DFT results

Q: What does r²SCAN+rVV10 give for ordered In0.9375Ga0.0625S in Pm, #6?
A: The formation energy is -0.7 eV/atom.

Q: What does DFT (r2SCAN) give for LiGaNb2O4 in P63/mmc?
A: The volume is 11 Å³/atom.